Within WC, Tl2Au2Se3S (Amm2) (remark: doubtful: it includes the strain energy of another functional's geometry) is found to have a ΔH$_{f}$ of -0.1 eV per atom.
Ag2SnSTeSe (Cc) was studied in GGA-PBEsol, where its ΔH$_{f}$ equals -0.2 eV per atom.
Within SCAN, Al$_{2}$Pt$_{4}$ScY (P-6m2) (remark: doubtful: it includes the strain energy of another functional's geometry) is found to have a ΔH$_{f}$ of -1.4 eV per atom.
AsIn$_{4}$NP$_{2}$ (Amm2) was studied in vdW-DF-cx (remark: doubtful: it includes the strain energy of another functional's geometry), where its ΔH$_{f}$ equals 0.0 eV per atom.
palmierite (K$_{2}$O$_{8}$PbS$_{2}$) was studied in r²SCAN+rVV10, where its ΔH$_{f}$ equals -1.9 eV per atom.
Within optB88-vdW, NaScIn2Cl6 (R3) (remark: doubtful) is found to have a ΔH$_{f}$ of -2.0 eV per atom.
Within OFR2, Bi$_{2}$Ge$_{2}$S$_{2}$Te$_{3}$ (R3m) (remark: doubtful: it includes the strain energy of another functional's geometry) is found to have a ΔH$_{f}$ of -0.2 eV per atom.
Pd$_{3}$Se$_{5}$Te (R3) was studied in SOGGA, where its ΔH$_{f}$ equals -0.3 eV per atom.
ordered CuTe$_{0.5}$S$_{0.5}$ (Cmc2$_{1}$) was studied in HSE06 hybrid DFT, where its ΔH$_{f}$ equals -0.1 eV per atom.
Within SevenNet-0 (machine-learned potential), Co5Pt (Cmmm) is found to have a ΔH$_{f}$ of 0.0 eV per atom.
ScTiNi4 (F-43m) was studied in optB88-vdW, where its ΔH$_{f}$ equals -0.4 eV per atom.
Cu$_{2}$LiRh$_{3}$S$_{6}$ (R-3) was studied in PET-OMat-S (machine-learned potential), where its ΔH$_{f}$ equals -0.4 eV per atom.